Calculated properties

r²SCAN predicts that ordered Cd$_{0.2}$Mg$_{0.8}$O in #119 (biaxial ε$_∥$ = -0.8%, (001) plane) (remark: doubtful) has a hole mass (harmonic mean over directions) of 1.621 m_e.

GLLB-SC predicts that a 2D slab of SnSSe (uniaxially strained by +2.4% along a shortest lattice vector, transverse dimensions unchanged) has a hole mass (harmonic mean over directions) of 0.453 m_e.

SCAN predicts that tantalum(V) oxide in #65 (biaxial ε$_∥$ = -3%, (001) plane) has a hole mass (harmonic mean over directions) of 2.148 m_e.

PBEsol predicts that Zr$_2$YKO$_6$ in #123 (remark: doubtful) has a hole mass (harmonic mean over directions) of 1.299 m_e.

optB88-vdW gives a sheet of W2Mo2S5Se3 (remark: doubtful) a hole mass (harmonic mean over directions) of 3.010 m_e.

PBEsol gives SnZrPb$_2$O$_6$ in #87 a hole mass (harmonic mean over directions) of 0.813 m_e.

LDA predicts that Mo$_2$W$_2$S$_3$Te$_5$ in #6 (+1.5% axial strain in the [100] direction) has a hole mass (harmonic mean over directions) of 1.852 m_e.

r²SCAN gives Cu$_2$Rb$_2$SeTe in #99 a hole mass (harmonic mean over directions) of 0.708 m_e.

GLLB-SC gives yttrium orthoaluminate in #74 ((001) biaxial strain, ε$_∥$ = +2%, ε$_⊥$ = 0) (remark: doubtful) a hole mass (harmonic mean over directions) of 1.325 m_e.

optB86b-vdW gives SnGeS3Se in P1 (+3% biaxial strain in the (001) plane, other dimensions held) (remark: doubtful) a hole mass (harmonic mean over directions) of 1.237 m_e.

r²SCAN gives ordered Sc$_{0.25}$Ga$_{0.75}$N in #6 a hole mass (harmonic mean over directions) of 0.559 m_e.

SCAN gives Al$_3$As$_2$Sb in #156 a hole mass (harmonic mean over directions) of 0.243 m_e, a shear modulus (Hill average) of 39.78 GPa, a Young's modulus (Hill average) of 99.77 GPa, an elastic constant C11 of 126.6 GPa and an elastic constant C12 of 40.07 GPa.

PBE gives TiAg$_2$BaTe$_4$ in #35 (at 4 GPa) a hole mass (harmonic mean over directions) of 0.647 m_e.

PBE predicts that TiFe$_2$PbO$_6$ in #146 (remark: doubtful) has a hole mass (harmonic mean over directions) of 2.082 m_e.

PBE predicts that Sb$_4$GaVO$_{10}$ in #8 ((001) biaxial strain, ε$_∥$ = -2.4%, ε$_⊥$ = 0) (remark: doubtful) has a hole mass (harmonic mean over directions) of 2.815 m_e.

PBE gives MgZn2In2O6 in R3m (remark: doubtful) a hole mass (harmonic mean over directions) of 2.788 m_e.

BLYP gives GaZnYO$_4$ in #160 a hole mass (harmonic mean over directions) of 1.711 m_e.

PBEsol+D3(BJ) gives Mg$_2$SrAs$_2$ in #164 a hole mass (harmonic mean over directions) of 0.239 m_e.

LDA predicts that GaCuI$_4$ in #82 (biaxial ε$_∥$ = +2.25%, (001) plane) has a hole mass (harmonic mean over directions) of 0.764 m_e.

LDA gives pyrite-type platinum diphosphide a hole mass (harmonic mean over directions) of 0.221 m_e.

PBE predicts that InGa3O6 in Cm (remark: doubtful) has a hole mass (harmonic mean over directions) of 0.636 m_e.

RPBE+D3 gives a 2D slab of BiAgCl$_4$ (remark: doubtful) a hole mass (harmonic mean over directions) of 1.460 m_e.

WC gives Li$_4$NCl in #166 ((0001) biaxial strain, ε$_∥$ = -3%, ε$_⊥$ = 0) (remark: doubtful) a hole mass (harmonic mean over directions) of 0.992 m_e.

r²SCAN predicts that VTa$_3$O$_{10}$ in #38 (remark: doubtful) has a hole mass (harmonic mean over directions) of 3.983 m_e.

PBEsol gives AuLa$_4$LiO$_8$ in #65 a hole mass (harmonic mean over directions) of 4.173 m_e.

r²SCAN predicts that SnSi$_5$C$_6$ in #5 (biaxial ε$_∥$ = +2.4%, (100) plane) has a hole mass (harmonic mean over directions) of 0.488 m_e, an energy relative to the unstrained cell of 19.96 meV/atom and a mean in-plane stress, positive in tension of 11.62 GPa.

PBE gives Zn$_4$GeSiO$_8$ in #82 (remark: doubtful) a hole mass (harmonic mean over directions) of 2.801 m_e.

mBJ gives Al$_3$Ga$_3$As$_5$Sb in #8 (biaxial ε$_∥$ = +2%, (001) plane) a hole mass (harmonic mean over directions) of 0.235 m_e.

r²SCAN gives AlGa$_2$As$_3$ in #156 (at the lattice parameters of Ga$_2$AlP$_3$) a hole mass (harmonic mean over directions) of 0.205 m_e.

PBEsol+U predicts that TiGeSi$_2$O$_8$ in #156 (at 20 GPa) has a hole mass (harmonic mean over directions) of 1.736 m_e.

PBE gives ZnLi$_6$O$_4$ in #137 a hole mass (harmonic mean over directions) of 1.808 m_e.

r²SCAN gives beta-tin(IV) nitride (remark: doubtful: the gap is so narrow that the bands may be inverted) a hole mass (harmonic mean over directions) of 2.660 m_e.